DFT results

Ni-decorated Σ3(111)/[1-10] coherent twin GB in fcc-Al, substitutional at Al site, 1.21 solute atoms/nm²
functional: LAK + Landauer transport
remark: the same calculation in r2SCAN missed its lab check on pure metals' clean boundaries; the solute hardly binds there; the solute's site lies off the boundary plane; may not be converged
specific resistance added to the clean boundary's: 0.008 fΩ m²
specific resistance: 0.142 fΩ m²
mean electron reflection probability: 16.3 %
Landauer conductance per area: 1.148 ×10¹⁵ S/m²

bixbyite In2O3, Te_O center, M_tot = 1 μ_B at q = +3, M_tot = 0 μ_B at q = +2, metastable state at q = +2
functional: HISS
remark: it has rearranged away from the named sites; one charge is never the lowest (negative U); such barriers missed their lab check, and real ones can be far lower
Marcus capture barrier (electron capture at charge +3): 0.01 eV

alpha-Al2O3 in R-3c, Zn_Al center, spin state with total moment 2 μB for defect charge +1 and 1 μB for defect charge 0
functional: HISS
remark: this method missed its lab check
transition level above valence band (+1/0): 1.00 eV
transition level below conduction band (+1/0): 8.44 eV

tetragonal SiO2 in P4_2/mnm, rutile-type, [100] uniaxial tension, all other stress components relaxed
functional: r2SCAN
remark: on a k-mesh that may miss the band edges; past the first instability in r2SCAN
calculated band gap (at 12.5% tensile strain): 6.00 eV
calculated band gap (at 15% tensile strain): 5.77 eV
calculated band gap (at 17.5% tensile strain): 5.57 eV
calculated band gap (at 20% tensile strain): 5.40 eV
calculated band gap (at 22.5% tensile strain): 5.26 eV
calculated band gap (at 25% tensile strain): 5.14 eV

fragmentation of the vapor-phase ScCl3(py) complex on electron capture into a ScCl3⁻ ion and a pyridine molecule, py: pyridine
functional: B2GP-PLYP-D3(BJ)//ωB97X-D3(BJ)
remark: not checked against measurements
thermochemical threshold energy at 0 K: 0.06 eV

bare Ge(100), with buckled dimers (p(2×2)), surface Ge atom (bonded to 4 Ge, and to Al of the adsorbate; 1.9 Å below the adsorbate-free surface's top heavy atom) beside the adsorbed product of the step AlMe2* → AlMe* + Me* (earlier: AlMe3 monomer dissociates at its bond to Me), coverage 0.78 per nm²
functional: PBEsol ΔSCF on r2SCAN+rVV10 geometries
remark: its lab check passed, but had no case like this; a 3p hole stands in for the 3d one; the product may have lower forms
core-level Ge 3d5/2 binding energy (from the vacuum level of the adsorbate-free surface, calibrated to one measured line): 33.56 eV
core-level Ge 3d5/2 binding-energy shift (relative to the substrate's own line): -0.26 eV

clean Ru(0001), band of the skeletal bend at C bonded to Ni, O and Ru (mixed with the skeletal bend at Ni bonded to three C and three Ru; the lower in wavenumber of 2 such; one mode per cell) at the reacting site after the step Ni(CO)4 → Ni(CO)3* + CO*, cell covering 1.0 square nanometres
functional: rev-vdW-DF2
remark: not checked against measurements; the product may have lower forms
infrared intensity (per cell, field normal to the surface): 0.0 km/mol

cubic Mo3Si in Pm-3n, Br diffusing interstitially
functional: PBEsol + harmonic transition-state theory on rescaled r2SCAN geometries and vibrations
remark: not checked against measurements; the small cell strains the interstitial, raising its energy; the small cell strains the saddle, raising its energy; most of the impurity would be trapped at vacancies, so a measured diffusivity would be lower
log10 of the diffusivity in m²/s (100 °C): -8.3
log10 of the diffusivity in m²/s (400 °C): -7.7
log10 of the diffusivity in m²/s (800 °C): -7.4
activation energy of diffusion (Arrhenius slope at 400 °C): 0.09 eV
log10 of the diffusion prefactor D0 in m²/s (400 °C): -7.0

Al2Sc in Fd-3m, free-standing 1.53 nm thick (111) film, 13 atomic layers, both faces Al-terminated and cut 1.64 Å above the next Sc layer
functional: PBEsol on rescaled r2SCAN geometries
remark: this method missed its lab check on elements' work functions
work function: 4.34 eV

bare TiN(100) surface, surface Ti atom (bonded to 5 N, and to Si of the adsorbate; 0.1 Å below the adsorbate-free surface's top heavy atom; one of 2 alike) beside the adsorbed product of the step SiCl3* → SiCl2* + Cl* (earlier: Si2Cl6 dissociates at its bond to SiCl3; SiCl3 = trichlorosilyl), surface coverage 0.86 nm⁻²
functional: r2SCAN ΔSCF on r2SCAN+rVV10 geometries
remark: its lab check passed, but had no case like this; the program warned about the relaxation's electronic state; the product may have lower forms
core-level Ti 2p3/2 binding-energy shift (relative to the substrate's own line): -0.06 eV
initial-state part of the Ti 2p3/2 shift (relative to the substrate's own line): -0.13 eV
final-state (screening) part of the Ti 2p3/2 shift (relative to the substrate's own line): 0.07 eV

2×1-reconstructed Si(001) with rebonded SB steps, otherwise H-terminated, reaction Cl* + H* → HCl(g) (recombinative desorption) at the two atoms of the upper terrace's last dimer (Ge-Cl and Ge-H), cell cross-section 4.73 nm² parallel to the surface
functional: rev-vdW-DF2//r2SCAN+rVV10
remark: not checked against measurements
reaction energy (to the separated products): 1.85 eV

Si2Cl6* → SiCl2SiCl3* + Cl* step on PtSi(011) with Si termination, axes b < a < c, and 17.7 Pt per nm² preadsorbed, 1.58 nm² of surface per periodic cell
functional: rev-vdW-DF2
remark: this method missed its lab check on clean surfaces' barriers
activation barrier from the adsorbed reactant: 0.15 eV
energy of the transition state relative to the gas-phase reactant: -0.62 eV

cubic Au in Fm-3m, substitutional Si on the Au site at the 1/2⟨110⟩ 60° dislocation, dislocation with b = 1/2⟨110⟩ lying along ⟨110⟩ in the (111) slip plane, defect–image distance 8.7 Å along the line
functional: PBEsol
distance from Si to its nearest atom (at the core): 2.62 Å
Löwdin charge of Si (at the core): -0.70 e
distance of its best site from the core's centre: 3.4 Å
excess Voronoi volume of its best site in the clean core: -1.3 %

cubic BAs in F-43m, calcium on a boron site at a coherent twin boundary (CTB) on (111), rotational twin, defect charge q = -1
functional: r2SCAN (VASP)
remark: not checked against measurements; a lower structure may be missing; uncertain by about 0.005 eV from the potential step across the fault
segregation energy (on the site nearest the fault plane, negative if bound, from the side of the polar fault on which the guest's energy is lower): -0.128 eV
segregation energy (on the lowest site near the fault, negative if bound, from the side of the polar fault on which the guest's energy is lower): -0.521 eV

splitting of surface-bound Ir(CH3C(O)CHC(CH2)O)(C2H4)2 into surface-bound Ir(C2H4)2 and CH3C(O)CHC(CH2)O on iridium(100)
functional: harmonic transition-state theory on RPBE//rev-vdW-DF2
remark: a bond is so stretched that an adsorbate may be little more than its pieces; the barrier may be too low, as DFT didn't follow the whole path
log10 of the forward rate constant in s⁻¹ (200 °C): 8.3
log10 of the forward rate constant in s⁻¹ (300 °C): 9.1
log10 of the forward rate constant in s⁻¹ (400 °C): 9.6
log10 of the backward rate constant in s⁻¹ (300 °C, per site at unit coverages): 5.2

a Ru vacancy in a stack of amorphous Al2O3 between Ru(0001) electrodes, 4.2 Å inside the electrode from interface 1, at a site bonded to 12 Ru, 10.5×10¹³ per cm²
functional: LAK
remark: one site in one model; far spins add noise; not checked against measurements
formation energy at the electrode's Fermi level (against hcp Ru): 2.27 eV

C diffusion along the Σ13 (431)[-111] symmetric tilt grain boundary in bcc Mo
functional: r2SCAN
remark: this method missed its lab check
segregation energy from its most stable site in bulk Mo (negative if bound): -1.77 eV

abstraction reaction VOCl3 + CH3 → VOCl2 + CH3Cl in the gas phase
functional: transition-state theory with Eckart tunneling on PBE0-D3(BJ)//ωB97X-D3(BJ)
remark: not checked against measurements
log10 of the rate constant in cm³ molecule⁻¹ s⁻¹ (100 °C, high-pressure limit): -12.7
log10 of the rate constant in cm³ molecule⁻¹ s⁻¹ (200 °C, high-pressure limit): -12.6
log10 of the rate constant in cm³ molecule⁻¹ s⁻¹ (300 °C, high-pressure limit): -12.5
log10 of the rate constant in cm³ molecule⁻¹ s⁻¹ (400 °C, high-pressure limit): -12.4

hexagonal GaN (P63mc) with Sn substituting for 6.25% of the N atoms (2.7×10²¹ cm⁻³), neutral dopants on a regular lattice, r2SCAN cell of the dopant-free crystal, SOC off
functional: TASK on r2SCAN geometries
remark: not checked against measurements
calculated mean energy of the third-lowest minority-spin impurity band in the gap (above the valence band edge): 2.71 eV
calculated bottom of the third-lowest minority-spin impurity band in the gap (above the valence band edge): 1.81 eV
calculated top of the third-lowest minority-spin impurity band in the gap (above the valence band edge): 3.42 eV
filling of the third-lowest minority-spin impurity band in the gap: 40 %
share on Sn of the third-lowest minority-spin impurity band in the gap: 37 %
share on Sn's neighbors of the third-lowest minority-spin impurity band in the gap: 28 %

trifluoroacetylacetone (enol) adsorbed on Si(111), with one H on each top Si atom, coverage 0.87 per nm², intact
functional: ωB97M-V//r2SCAN+rVV10
remark: not checked against measurements; at best metastable, as a reacted form is lower in r2SCAN+rVV10
adsorption energy (negative if bound): -0.44 eV

zinc-blende GaP, nearest-neighbor Si_Ga–V_P pair, charge +1, spin 1/2, about Cs symmetry, nucleus: Ga with 4 P at 2.36 to 2.37 Å, 7.66 Å from the atom with the most spin, mean of 2 alike
functional: HSE06
remark: this charge is never the stable one; the isotropic part lacks core polarization
isotropic ⁶⁹Ga hyperfine coupling a: 35.5 MHz
axial ⁶⁹Ga hyperfine coupling b (A∥ = a + 2b): 2.70 MHz

TaI5* → TaI4* + I* step on Al3Ta(110) with Al termination and 5.7 I per nm² preadsorbed, 1.4 nm² of surface per periodic cell
functional: r2SCAN+rVV10//rev-vdW-DF2
remark: the same calculation in rev-vdW-DF2 missed its lab check on clean surfaces' barriers; the layer rearranges into a higher form than its reference, and a lower one may exist; no saddle was found on the path; it binds differently on the clean surface
energy of the proposed path's top less that on the clean surface, both relative to the gas: 2.39 eV

hydrogenated amorphous silicon carbide (SiC:H) with 42% H (modelled as Si40C44H60), reaction Si-C + CH3OH → Si-OCH3 + H-C of one molecule with one Si-C bond, at one 1.89 Å bond picked as typical, with the attacked Si bonded to 4 C, and the leaving C to 2 H and 2 Si at angles of 105°, 107° and 115° to the bond
functional: transition-state theory on r2SCAN+rVV10
remark: not checked against measurements; the glass is a bond-switching model; the highest of 2 saddles; rough, as the saddle's unstable mode wasn't resolved; a higher saddle may lie on the way; no tunnelling or back reaction
log10 of the prefactor in s⁻¹ (including the zero-point term, 25 °C): 12.4
log10 of the rate constant in s⁻¹ (once the molecule is beside the bond, 400 °C): -11.8
log10 of the rate per bond in s⁻¹ (in equilibrium with the gas at 1 bar, 400 °C): -21.7
log10 of the prefactor in s⁻¹ (including the zero-point term, 400 °C): 12.1
log10 of the rate constant in s⁻¹ (once the molecule is beside the bond, 900 °C): -1.7
log10 of the rate per bond in s⁻¹ (in equilibrium with the gas at 1 bar, 900 °C): -10.8

Pt2Si in I4/mmm, rearranged defect that began as C on Pt's site
functional: LAK + defect scattering theory
remark: not checked against measurements; a host atom left its site as it relaxed
residual resistivity in the dilute limit (averaged over directions): 20.6 μΩ cm per at.%